Calculated properties

GLLB-SC gives CdZn3O4 (space group Cm) (+2% uniaxial strain along [100]) a me* of 0.19 m_e. r2SCAN gives Hf₂ZrC₃ (space group I4/mmm, no. 139) a softest optical mode frequency at q = 0 (negative if unstable) of 132.2 cm^-1. PBE predicts that tetragonal La2CoO4 (space group I4/mmm) (+2% uniaxial strain along [100], other dimensions held) has a mean NN distance of 2.157 Å, a shortest O nearest-neighbour distance of 1.918 Å and a maximum distance from O to its first-shell neighbors of 2.328 Å. PBEsol gives cubic perovskite CsCdCl₃ (biaxially strained by +1% in the (001) plane) a ρ of 4.077 g/cm³, a mean NN distance of 2.825 Å, a shortest Cl nearest-neighbour distance of 2.588 Å, a maximum distance from Cl to its first-shell neighbors of 2.630 Å and a strain component in the direction normal to (001) of -0.642 %. As measured, unstrained CsCdCl3 (P63/mmc) has a density of 3.96 g/cm³ (single crystal, measured density). ADP (force field) gives hcp Ni (space group P63/mmc) a K0 of 158 GPa. As measured, Ni (fcc, Fm-3m) has a bulk modulus of 177.3 GPa. r2SCAN predicts that CaPt₅ (space group P6/mmm, no. 191) has a volume per atom of 18.2 Å³/atom. PET-OMat-S (machine-learned potential) predicts that Be4Zn4S7Se (space group P3m1) has a volume per atom of 17.7 Å³/atom. PET-MAD-S 1.6+D3(BJ) (machine-learned potential) predicts that a sheet of GaSe (+1.6% uniaxial strain along a shortest lattice vector) has a strain energy of 1.761 meV/atom and a uniaxial stress (tension positive) of 1.133 N/m.